1. (11-20) AuCrS2 surface in R-3m, t_film = 7.1 Å: LDA total magnetic moment per atom 0.75 μB per atom
2. (110) RbKBrI surface in P4/mmm, t_film = 7.1 Å: HSE03 calculated Eg 4.83 eV